According to r²SCAN + dilute-defect thermodynamics, Cu2Al3 (P-3m1) (0.2 at% Al above stoichiometry) (remark: this method missed its lab check on diffusion in compounds; a lower path may exist) has an effective Ea of diffusion by the Cu vacancy mechanism at 300 °C, basal plane, sum of formation and migration energies of 1.95 eV, a total effective activation energy Q for diffusion perpendicular to the c axis by the Al antisite/vacancy defect pair at 300 °C, sum of formation and migration terms of 2.25 eV, a total effective activation energy Q for diffusion perpendicular to the c axis by the Cu antisite/vacancy defect pair at 300 °C, sum of formation and migration terms of 1.94 eV and a total effective activation energy for diffusion perpendicular to the c axis by vacancy pairs (divacancies) at 300 °C, formation plus migration of 1.45 eV.